At the optPBE-vdW level, the (10-10) surface of MgScNi in P-62m (18.2 Å film) shows a surface energy of 1.2 J/m2.
At the PET-OMat-S (machine-learned potential) level, Mn₂Ga₂Sn in P3̄m1, no. 164 (remark: without LO-TO splitting) shows a highest zone-center phonon frequency of 269 cm-1.
According to r2SCAN+SOC, ZrRh₃Ge₂(101̄0) in P6₃/mmc, no. 194 (3.7 Å film) has a calculated band gap of 0.0 eV.
According to HSE, Ga substituting for Fe (site 1 of 3) in Fe2PtPd in P2/m (1 in 16) (remark: doubtful: the cell isn't fully relaxed) has a density of states within about 0.4 eV of the Fermi level of 0.299 states/eV per atom, a spin polarisation near the Fermi level of -39.74 %, a net spin moment of the cell of 55.98 μB and a largest spin moment on one atom of 3.659 μB.
According to WC, a neutral Ta-on-Mo antisite in Ta2MoSi2C5 in P3m1 (40-atom cell) has a density of states within about 0.4 eV of the Fermi level of 0.411 states/eV per atom.
According to HISS, TaW₄N₅ in P6̄m2, no. 187 has a density of states within about 0.4 eV of the Fermi level of 0.369 states/eV per atom.
According to HSE, Ag substituting for Zn in LiNbO3-type ZnTiO3 in R3c (12.5% Ag) has a calculated widest gap near the Fermi level of 2.504 eV, a calculated gap between filled and empty levels of 1.285 eV, a net spin moment of the cell of 1 μB and a largest spin moment on one atom of 0.500 μB. In the lab, undoped ZnTiO3 (R-3) shows a band gap of 3.06 eV.
According to r²SCAN, alpha-Sr₃P₂O₈ in R3̄m, no. 166 has a density of 4.518 g/cm³, a mean distance to the nearest neighbour of 1.758 Å, a lattice constant a of 5.394 Å, a lattice constant c of 19.82 Å and a mean distance from P to its 4 nearest neighbours of 1.542 Å. In the lab, it shows a density of 4.53 g/cm³ (trigonal) and a = 5.388, c = 19.786 Å (palmierite).
According to LDA, the point defect Ca(Y) in Y₂ScIn₃Se₆ in C2/m, no. 12 (1 in 6) (remark: doubtful: it includes the strain energy of another functional's geometry) has a substitution energy of 0.5 eV.
At the BEEF-vdW level, the point defect V(Sn)[0] in Sn₂Ge₃SiN₈ in Imm2, no. 44 (28-atom cell, from the pure elements) (remark: doubtful: it includes the strain energy of another functional's geometry) shows a formation energy of 5.3 eV.
According to HSE, Rb₆AlSb₃ in P2₁/m, no. 11 has a calculated widest gap near the Fermi level of 0.884 eV and a calculated gap between filled and empty levels of 0.884 eV.
At the MS-B86bl level, Na2MnTeO6 in R3 shows a largest spin moment on one atom of 2.751 μB.
At the r²SCAN level, the point defect Zr(La) in LaRuPdSi₂ in I4̄m2, no. 119 (1 in 9) shows a substitution energy of 0.8 eV.
According to r²SCAN, SrNi₂Si(100) in Pmmn, no. 59 (7.9 Å film) has a mean distance to the nearest neighbour of 2.451 Å, a distance between the film's outermost nuclei of 6.622 Å and a shortest distance between two atoms of 2.251 Å.
At the r²SCAN level, SrLa₄ in I4/mmm, no. 139 shows a formation energy of 0.1 eV/atom.
According to HSE, LiCd₃Ti₄Al₄Ga₄ in Fmm2, no. 42 has a density of states within about 0.4 eV of the Fermi level of 0.282 states/eV per atom and an energy of mixing from CdTiAlGa and LiTiAlGa in the Pmm2 structure of 3.406 meV/atom.
At the HSE level, V2N in P42/mnm shows a calculated band gap of 0.0 eV.
According to HLE16, the point defect Pb(Cu) in Cu₂ZnBr₄ in P4̄2m, no. 111 (1 in 8) has a net spin moment of the cell of 1.004 μB and a largest spin moment on one atom of 0.357 μB.
According to HSE06+D3, a two-dimensional crystal of ZrSn₂S₂Se₄ in C2/m, no. 12 (1 layer) has a mean distance to the nearest neighbour of 2.631 Å, a height between the outermost atoms of 3.218 Å, a lattice constant a of 3.744 Å and a lattice constant b of 19.57 Å.
At the optB88-vdW level, the point defect In(Mn) in Sr₂MnS₂F₂ in P4̄m2, no. 115 (1 in 4) (remark: doubtful: the moment doesn't fit the electron count, so bands are partly filled on this k-mesh) shows a net spin moment of the cell of 4.24 μB and a largest spin moment on one atom of 4.125 μB.
According to AM05, the point defect Mg(Na) in cubic NaO₃Cl (1 in 8) (remark: doubtful: it includes the strain energy of another functional's geometry) has a substitution energy of 1.9 eV.
At the r²SCAN level, Ca₂IrCuN in P4/mmm, no. 123 shows a lattice constant a of 4.983 Å and a lattice constant c of 3.749 Å.
At the PBEsol+DMFT level, Ca₂IrRhGa in C2, no. 5 shows a largest lasting moment of a d shell in the paramagnet of 0.034 μB, a largest instantaneous moment of a d shell of 1.061 μB and a mass enhancement of the quasiparticles of 1.036.
At the SevenNet-l3i5+D3(BJ) (machine-learned potential) level, the point defect Cuᵢ[0] in Ga₈Te₃Se₅ in Cm, no. 8 (32-atom cell, from the pure elements) shows a formation energy of 0.9 eV.
At the GGA-PBEsol level, MnCrFe₄Pt₂Pd₄ in P1̄, no. 2 shows a density of states within about 0.4 eV of the Fermi level of 0.988 states/eV per atom, a spin polarisation near the Fermi level of -5.44 %, a largest spin moment on one atom of 3.571 μB and an energy of mixing from MnFe2PtPd2 and CrFe2PtPd2 in the C2/m structure of 1.623 meV/atom.
According to HSE, the point defect Sr(Sc) in Sc₂IrO₆ in P4₂/mnm, no. 136 (1 in 8) has a density of states within about 0.4 eV of the Fermi level of 0.318 states/eV per atom.
According to HSE, SiSn(100) in C2, no. 5 (3.8 Å film, hydrogen-capped) has an ionization energy of 6.2 eV.
At the HSE12s level, Y₃ScIn₄(110) in P4/mmm, no. 123 (10.3 Å film) shows a density of states within about 0.2 eV of the Fermi level of 0.650 states/eV per atom.
At the HSE12s level, the point defect Fe(Sb) (site 2 of 3) in hexagonal Sb₂Te in P3̄m1, no. 164 (1 in 24) shows a net spin moment of the cell of 4.041 μB and a largest spin moment on one atom of 3.701 μB.
At the HSE level, Ga₄N₃P(112̄0) in R3m, no. 160 (8.3 Å film) shows a calculated smallest direct gap of 1.279 eV.
According to MS1, the (001) surface of Ni2B in Pnma (9.3 Å film) (remark: doubtful: it includes the strain energy of another functional's geometry) has a surface energy of 2.4 J/m2.
According to PBEsol+SOC, a (001) film of YS (about 11 Å thick) has a density of states within about 0.2 eV of the Fermi level of 0.512 states/eV per atom.